First-principles data

indium gallium aluminum arsenide (InGa2Al5As8) (Cm, No. 8), B_{Al} center (site 1 of 5), substitution level 1/10; r2SCAN+D3(BJ)-ATM; substitutional energy: 2.3 eV
potassium iron silver fluoride (KFeAgF6) (C2, No. 5); optB88-vdW (remark: doubtful); CBM effective mass: 6.57 mₑ
TaNi4Ga (C2/m), (010) surface, 3.9 Å film; r2SCAN+rVV10; electronic DOS in a window of about ±0.2 eV centered on the Fermi energy: 1.223 states/eV per atom
SnGe3STe3 (Pm, No. 6); AM05 (remark: doubtful: the gap is so narrow that the bands may be inverted); CBM effective mass: 0.23 mₑ
TlSe-type In0.5Ga0.5Se (I4/mcm, No. 140), Sn_{Ga} center, substitution level 1/8; r²SCAN; substitutional energy: 1.3 eV
intermetallic Pt2Cu3Al4 (P2/m, No. 10), Zn_{Cu} center (next to 5 Al, 2 Cu and 3 Pt), substitution level 1/12; r²SCAN; cell parameter a: 5.087 Å; cell length b: 4.064 Å; cell parameter along the c axis: 6.844 Å; average nearest-neighbor distance at the 10-coordinate dopant site: 2.651 Å; change in cell volume per atom: 0.704 %
iron silicide (Fe11Si) (Cmmm, No. 65), (010) surface plane, 11.8 Å thick film; r²SCAN; E_vac − EF: 4.9 eV
barium tin antimonide (Ba2SnSb2) (C2/m, No. 12); HSE06; electronic DOS in a window of about ±0.4 eV centered on the Fermi energy: 0.304 states/eV per atom